{"formula": "NbCoBe₄", "sg": "P-6m2, No. 187", "xc": "DFT (r2SCAN)", "calculated band gap [eV]": 0.00}
{"formula": "U₂O₅", "sg": "Cm, No. 8", "xc": "r2SCAN+U", "calculated band gap [eV]": 1.00}